compound & space group & system & functional & cleavage energy [J/m^2] \\
\hline
β-PbO & Pbcm & sheet, 2 layers & PBE+D3 & 0.35 \\
CdI2-type stannic selenide & - & two-dimensional crystal, N = 3 layers & PBE+D3(BJ) & 0.37 \\